First-principles data

r2SCAN on HSE06 geometries run on HfZrO4 in No. 7, complex formed by hafnium-site aluminum and oxygen-site nitrogen, polar orthorhombic phase, Hf and Zr in alternate (001) planes, charge -1, spin 1/2, on the O site with 2 Hf and 1 Zr at a mean 2.11 Å, about C1 symmetry, nucleus: O with 1 Al at 1.99 Å, 1 Hf at 2.01 Å and 1 Zr at 2.14 Å, 2.64 Å from the atom with the most spin (remark: this charge is never the stable one) finished: net spin on the atom (in its Voronoi cell) = 0.028 electrons
ωB97X-D3(BJ) run on product complex for the gas-phase protonolysis reaction CrO2Cl2 + N2H4 → CrO2(NH2NH)Cl + HCl, total electron spin 0 (remark: spin-contaminated) finished: H-Cl distance (bond that the reaction forms) = 1.30 Å, H-Cl Mayer bond order (bond that the reaction forms) = 0.91
HSE06 on r2SCAN geometries run on amorphous multicomponent oxide with In, Ga and Zn cations in a mole ratio of 3:2:1, Ga atom (bonded to 5 O; 2.84 Å from the defect) at interstitial H (charge -1; as H on metal; nearest metals Ga at 1.7 Å, Ga at 1.9 Å, Ga at 2.8 Å, Ga at 2.9 Å and In at 3.3 Å) (remark: such values missed their lab check; a learned potential made the glass; usually not the lowest form at this charge) finished: quadrupole coupling C_Q of ⁷¹Ga = 14.1 MHz
r²SCAN run on 4H-SiC, iridium interstitial, 4H polytype, charge -1, atom: Si with 3 C at 1.84 to 2.03 Å and 1 Ir at 2.15 Å, 2.2 Å from the defect finished: Bader charge of Si (ground state) = 2.53 e, change in the Bader charge of Si (from the perfect crystal) = -0.21 e
r²SCAN run on interstitial H in amorphous In-Ga-O with an In/Ga atomic ratio of 1/1, N = 180 atoms, sample 6, E_F − E_CBM = 0, with respect to ½H2 (remark: a learned potential made the glass; the activation energy is too high, to judge by measurements) finished: lowest formation energy plus long-range migration barrier (charge +1) = 0.20 eV
r2SCAN ΔSCF run on In-Ga-O in the amorphous phase (In:Ga at. ratio 1:2), Ga atom (neighbours O at 1.82, 1.86 and 1.92 Å; H at 1.57 Å; nearest metal Ga at 3.06 Å; 1.57 Å from the defect) at an O vacancy holding one H (charge -1; as H on metal; the missing O was bonded to 1 In and 2 Ga; nearest metals Ga at 1.8 Å, In at 2.1 Å, Ga at 2.4 Å, In at 3.0 Å and Ga at 3.6 Å) (remark: not checked against measurements; a learned potential made the glass; it may ionize in a larger cell; metals trap two of the electrons, and in HSE06 such forms are almost never as stable as charge +1; without the cell's charged background, about 0.2 eV higher per unit of positive charge) finished: core-level Ga 2p binding-energy shift (relative to its element's mean in the defect-free film) = -0.20 eV
r2SCAN with half a core hole run on amorphous multicomponent oxide with In, Ga and Zn cations in a mole ratio of 3:1:1, O atom (neighbours Zn at 1.93 Å (which has 4 O), In at 2.10 Å (5 O), In at 2.18 Å (6 O), In at 2.22 Å (6 O)), melt-quench model no. 5, without defects, 1 eV smearing, energy calibration from the experimental ZnO peak position (remark: not checked against measurements; a learned potential made the glass) finished: peak cross-section of the O K-edge absorption (1st of 4 peaks) = 1.10 Mb, peak cross-section of the O K-edge absorption (2nd of 4 peaks) = 0.92 Mb, peak cross-section of the O K-edge absorption (3rd of 4 peaks) = 0.93 Mb, peak cross-section of the O K-edge absorption (4th of 4 peaks) = 0.79 Mb
binary-encounter-Bethe (BEB) theory on G0W0 levels//ωB97X-D3(BJ) run on gaseous PhCF3, name: trifluoromethylbenzene (remark: not checked against measurements) finished: total electron-impact ionization cross section at 10 eV = 0.0398 Å², total electron-impact ionization cross section at 12 eV = 0.603 Å², total electron-impact ionization cross section at 15 eV = 1.78 Å², total electron-impact ionization cross section at 20 eV = 4.88 Å², total electron-impact ionization cross section at 30 eV = 10.4 Å², total electron-impact ionization cross section at 50 eV = 15.7 Å²
HSE06-D3(BJ)//r2SCAN+rVV10 run on fluorinated wurtzite ZnO(10-10), with 11.9 F per nm², ligand transfer F* + HI → I* + HF, which hands I to a top Zn atom (originally bonded to 4 F and 1 O), 1.34 nm² cell (remark: r2SCAN+rVV10 missed its lab check on barriers; a more strongly bound state lies off this path; the surface is metastable, as it has a lower form) finished: overall barrier (largest rise from any state to a later one, desorption included) = 0.11 eV
r2SCAN ΔSCF on r2SCAN+rVV10 geometries run on θ-TaN(0001), with a full layer of NH in the places of the next N, C atom (in C3H9Si; bonded to 3 H and Si; one of 3 alike) of the adsorbed product of the step N-H* + SiMe3(NMe2) → N-SiMe3* + HNMe2, adsorption density 1.12 nm⁻² (remark: its lab check passed, but had no case like this; an idealized termination; the program warned about the relaxation's electronic state; the slab is probably too thin, so it may be 0.4 eV off; the product may have lower forms; the hole is probably overscreened in this small cell) finished: core-level C 1s binding energy (from the Fermi level, calibrated to one measured line) = 284.49 eV
HSE run on wurtzite ZnS with Ca on 4.17% of the cation sites, stress-free, one quasi-random Zn46Ca2S48 cell (remark: not checked against measurements) finished: longitudinal sound speed along c at open circuit = 5.74 km/s
r²SCAN run on CuAu-I ordered InGaAs2 in No. 115, gallium-site tantalum, alloy with ordered site occupancies, energetically preferred defect structure taken separately for each charge (remark: not checked against measurements) finished: relaxation volume (charge +2, Fermi level at the valence band top) = 12.3 Å³, relaxation volume (charge +2, Fermi level at the conduction band bottom) = 43.0 Å³, slope of the formation energy with tensile biaxial strain in the (001) plane (charge +2, Fermi level at the valence band top) = -126 meV/%, slope of the formation energy with tensile strain under uniaxial stress along [100] of the tetragonal cell (charge +2, Fermi level at the valence band top) = -62 meV/%